With r2SCAN meta-GGA, we obtain for In5Bi [R32] a length of lattice vector a of 5.751 Å, a unit cell dimension c of 17.43 Å, a D_calc of 7.811 g cm⁻³, an average nearest-neighbor distance ⟨dNN⟩ of 3.287 Å and a minimum nearest-neighbour distance of 3.253 Å. Calculations on a two-dimensional (2D) nanosheet of TiF [R-3m] (1 ML) with rVV10 yield a cleaving energy of 0.35 J/m2. With DFT (PBEsol), we obtain for Ca3MgLa2Pt4 [C222] a N(E) within ~0.4 eV of EF of 0.581 states/eV per atom, a largest normal-mode wavenumber at the simulation cell's Brillouin-zone center of 310.2 cm-1 and an alloy formation enthalpy from the I4/mmm parent compounds Mg2LaPt2 and Ca2LaPt2 of 3.971 meV per atom. With r2SCAN meta-GGA, we obtain for a Sr-on-Bi substitution in Bi2Ge3O9 [P63/m] (on 1 of 4 sublattice sites) a length of lattice vector a of 6.921 Å, a unit cell dimension c of 10.16 Å, an average distance from the dopant site to its 3 nearest neighbors of 2.511 Å and a relative variation of the volume per atom of 0.403 %. Calculations on a N-on-C substitution (site 3 of 4) in Si2C [Cm] (12.5% N doping) with HISS yield a N(E) within ~0.4 eV of EF of 0.064 states/eV per atom. With GW (G0W0 from r²SCAN), we obtain for La2Bi2O4I3Br [I4mm] a calculated energy band gap of 3.12 eV. Calculations on TiPdNiSn [F-43m] with r2SCAN meta-GGA yield a length of lattice vector a of 6.261 Å. With r2SCAN meta-GGA, we obtain for a (10-10)-oriented surface of AuCu2InSn4 [P-3m1] (thickness t = 11.3 Å) a calculated energy band gap of 0.00 eV.